When rhombohedral Sr$_2$SCl$_2$ [R-3m, rhombohedral] is calculated with r2SCAN+D3(BJ), the heat of formation is -2.72 eV per atom.
We ran PBEsol on Pd5Hg [Cmmm] and found that its heat of formation is -0.11 eV per atom.
When tetragonal LiCo$_2$GaO$_4$ [I-42m, tetragonal] is calculated with r²SCAN, the heat of formation is -1.64 eV per atom.
We ran MACE-MPA-0 (machine-learned potential) on MgRhCu2 [I4/mmm] (remark: doubtful: it relaxed to a cell whose proportions differ from the given one's by over 8%) and found that its heat of formation is -0.17 eV per atom.
We ran r2SCAN+D4 on orthorhombic RbAg$_2$H$_3$ [Immm, orthorhombic] and found that its heat of formation is 0.04 eV per atom.
When rhombohedral Ge$_3$Si$_2$ [R-3m, rhombohedral] is calculated with r2SCAN+SOC, the heat of formation is 0.01 eV per atom.
We ran RPA@r2SCAN on hexagonal NaBC [P6$_3$/mmc, hexagonal] and found that its heat of formation is -0.14 eV per atom.
We ran PET-OMat-S (machine-learned potential) on CaSrZnN2 [I4mm] and found that its heat of formation is -0.66 eV per atom.
We ran PBEsol on Mg2CuIn [Cmmm] and found that its heat of formation is 0.00 eV per atom.
We ran PET-OMat-S (machine-learned potential) on rhombohedral In$_7$N$_3$Sb$_4$ [R3, rhombohedral] and found that its heat of formation is 0.12 eV per atom.
When triclinic Ca$_2$ScWS$_3$O$_3$ [P1, triclinic] is calculated with PBEsol, the heat of formation is -2.10 eV per atom.
We ran HSE06+D3(BJ) on monoclinic Sn$_2$S$_3$Te [Pm, monoclinic] and found that its heat of formation is -0.46 eV per atom.
We ran AM05 on Zr3N4 [R-3m] and found that its heat of formation is -1.79 eV per atom.
When hexagonal Mo$_2$Si$_2$C [P6$_3$/mmc, hexagonal] is calculated with PET-OMAD-S (machine-learned potential), the heat of formation is -0.15 eV per atom.
When TaNb3TiN5 [P3m1] is calculated with r²SCAN, the heat of formation is -1.39 eV per atom.
When rhombohedral Hf$_3$SeS$_5$ [R3, rhombohedral] is calculated with HSE06+D3(BJ), the heat of formation is -1.82 eV per atom.
When monoclinic ScIn$_4$GaN$_6$ [C2/m, monoclinic] is calculated with HSE06, the heat of formation is -0.13 eV per atom.
When tetragonal YScIn$_2$N$_4$ [P4mm, tetragonal] is calculated with PET-OMAD-S (machine-learned potential), the heat of formation is -0.88 eV per atom.
We ran LDA on monoclinic MgPbSn$_2$Te$_4$ [P2/m, monoclinic] and found that its heat of formation is -0.41 eV per atom.
When CsCu2VS4 [Ama2] is calculated with HSE06, the heat of formation is -0.98 eV per atom.
When tetragonal Ca$_2$OTe [P4/nmm, tetragonal] is calculated with PBEsol, the heat of formation is -2.34 eV per atom.
When monoclinic Mg$_4$NbVAs$_6$ [Cm, monoclinic] is calculated with WC (remark: doubtful: it includes the strain energy of another functional's geometry), the heat of formation is -0.26 eV per atom.
When tetragonal CuAl$_3$P$_2$Se$_2$ [P-4m2, tetragonal] is calculated with r2SCAN+D3(BJ)-ATM, the heat of formation is -0.73 eV per atom.
We ran PBEsol on Ga3AlSb3N [Pmm2] and found that its heat of formation is -0.07 eV per atom.
When orthorhombic Gd$_2$MnNi$_2$ [Immm, orthorhombic] is calculated with MACE-MPA-0 (machine-learned potential) (remark: doubtful: it relaxed to a cell whose proportions differ from the given one's by over 8%), the heat of formation is -0.26 eV per atom.
We ran PBEsol on orthorhombic KNa$_2$CdH$_5$ [Immm, orthorhombic] and found that its heat of formation is -0.10 eV per atom.
We ran HSE06 on tetragonal ZnGaAlS$_4$ [I-4, tetragonal] and found that its heat of formation is -1.02 eV per atom.
When tetragonal Zr$_2$RuZn [P4/mmm, tetragonal] is calculated with PBEsol, the heat of formation is -0.44 eV per atom.
When orthorhombic GaB$_3$N$_2$As$_2$ [Imm2, orthorhombic] is calculated with SOGGA (remark: doubtful: it includes the strain energy of another functional's geometry), the heat of formation is 0.20 eV per atom.
We ran OFR2 on La3Tl3Se2STe3 [Cm] and found that its heat of formation is -1.41 eV per atom.
We ran LDA on cubic NbAgCu$_4$ [F-43m, cubic] and found that its heat of formation is 0.06 eV per atom.
When monoclinic Ti$_2$Sn$_2$O$_7$ [C2/m, monoclinic] is calculated with PBEsol, the heat of formation is -2.23 eV per atom.